Computed values

* rhombohedral Sn3NO4F3 (space group #146): SevenNet-l3i5 (machine-learned potential) (remark: without LO-TO splitting) top zone-centre optical mode 1268 cm⁻¹